First-principles data

AsBaMg (I4/mmm, tetragonal) by GGA-PBE (remark: doubtful) => unit cell dimension a 5.065 angstrom
Mo3ReTe8 (Pmm2, orthorhombic) by GGA-PBEsol (remark: doubtful: it includes the strain energy of another functional's geometry) => formation energy from the elements -0.19 eV per atom
BaGa2O8Si2 (P-3, trigonal) by GGA-PBEsol (remark: doubtful) => harmonic average of the effective mass of holes over crystal directions 7.807 m₀
YSc2In2N5 (Imm2) by DFT-LDA => Debye temperature (elastic) 613.4 K
ordered In0.5Al0.5N (P3m1, trigonal), P3m1 ordered phase, 25% dissimilar pairs by HSE => calculated energy gap 1.63 eV [expt.: In0.5Al0.5N (alloy, wurtzite, P63mc): optical gap 2.56 eV (film, sputtered on sapphire, degenerate n-type 10^20-10^21 cm-3, Burstein-Moss shifted)]
AsGa6P2Sb3 (P3m1, trigonal) by GGA-PBEsol => K0 62 GPa
Ba2O6PbTi (P4/mmm, tetragonal) by SevenNet-l3i5 (machine-learned potential) => volume per atom 14.8 Å³/atom
CuO2Zn (R3m, rhombohedral) by DFT-LDA (remark: doubtful: it includes the strain energy of another functional's geometry) => formation energy from the elements -1.16 eV per atom